| formula | symmetry | system | functional | formation energy with Fermi level at valence band top (charge +1) [eV] | formation energy with Fermi level at valence band top (charge 0) [eV] | formation energy with Fermi level at valence band top (charge -1) [eV] |
|---|---|---|---|---|---|---|
| rhombohedral NaBa3TaO6 | R-3c, no. 167 | Ti_Ta center, growth conditions giving the lowest defect formation energy | r2SCAN with HSE06 band edges | -0.15 | 0.89 | 2.07 |